{"compound": "CdHg2Te3", "space_group": "P3m1, #156", "system": "bismuth at the tellurium position (BiTe) (next to 1 Cd and 3 Hg), 1 in 12", "method": "GGA-PBEsol", "calculated energy separation between the highest filled and lowest empty states [eV]": 0.000}
{"compound": "WMoSTe3", "space_group": "P3m1, #156", "system": "bismuth at the tellurium position (BiTe) (site 1 of 3), 1 in 12", "method": "rev-vdW-DF2", "cell parameter a [Å]": 3.424, "c [Å]": 13.74, "avg. dopant–NN distance (3 neighbors) [Å]": 2.884, "ΔV/V (per-atom volumes) [%]": -0.126}
{"compound": "AlN", "space_group": "F-43m", "system": "O substituting for N, 1 in 27", "experimental value": "undoped AlN (zincblende, F-43m): band gap = 5.4 eV (0 K)", "method": "GGA-PBEsol", "calculated largest spacing between adjacent energy levels near the Fermi level [eV]": 3.142, "calculated energy separation between the highest filled and lowest empty states [eV]": 0.000}
{"compound": "C54 titanium disilicide", "space_group": "Fddd, #70", "system": "(100) slab, 6.0 Å film", "method": "DFT-LDA", "remark": "doubtful: it includes the strain energy of another functional's geometry", "specific surface energy [J m⁻²]": 2.48}
{"compound": "MgMn4O6", "space_group": "P-1, #2", "system": "neutral fluorine interstitial (F_i), 33-atom cell", "method": "HSE03", "calculated largest spacing between adjacent energy levels near the Fermi level [eV]": 1.823, "calculated energy separation between the highest filled and lowest empty states [eV]": 1.823, "M_tot per cell [μ_B]": 5, "largest on-site spin moment [μ_B]": 3.975}
{"compound": "GeSi5", "space_group": "P3m1", "system": "(11-20) surface, 5.8 Å film, hydrogen-capped", "method": "GGA-PBEsol", "ionisation energy [eV]": 4.78}
{"compound": "InAlP2", "space_group": "P-4m2, #115", "system": "neutral indium vacancy (VIn), 32-atom cell", "method": "mBJ", "remark": "doubtful", "M_tot per cell [μ_B]": 1.074}
{"compound": "Al5Ga3Te4Se4", "system": "neutral gallium antisite on the selenium site (GaSe) (site 1 of 3) in a sheet, 32-atom cell, from the pure elements", "method": "GGA-PBE", "remark": "doubtful: it includes the strain energy of another functional's geometry", "defect formation energy [eV]": 3.26}
{"compound": "WC-type niobium nitride", "system": "(11-20) slab, 7.3 Å film", "method": "PET-MAD-S 1.6 (machine-learned potential)", "specific surface energy [J m⁻²]": 3.31}
{"compound": "InAlS3", "space_group": "R32, #155", "method": "GGA-PBE", "volume [Å³ per atom]": 20.1}
{"compound": "wurtzite boron nitride", "system": "(11-20) slab, 5.1 Å film", "method": "revPBE", "ionisation energy [eV]": 6.45}
{"compound": "PdNi", "space_group": "R-3m, #166", "system": "(10-10) slab, 5.4 Å film", "method": "GGA-PBEsol", "mean distance to the closest neighbouring atom [Å]": 2.476, "height difference between the highest and lowest nuclei in the film [Å]": 4.603, "minimum interatomic distance [Å]": 2.391}
{"compound": "D023 HfAl3", "space_group": "I4/mmm", "system": "(100) surface, 5.9 Å film", "method": "DFT-LDA", "specific surface energy [J m⁻²]": 1.97}
{"compound": "sinoite (disilicon dinitride oxide)", "system": "gallium at the silicon position (GaSi), 1 in 12", "method": "PET-OMat-S+D3(BJ) (machine-learned potential)", "substitution energy [eV]": 3.14}
{"compound": "R8 germanium", "system": "(10-10) slab, 3.6 Å film, hydrogen-capped", "method": "GGA-PBE", "ionisation energy [eV]": 5.30}
{"compound": "zinc-blende copper(I) chloride", "system": "(110) slab, 3.8 Å film", "method": "GGA-PBEsol", "specific surface energy [J m⁻²]": 0.12}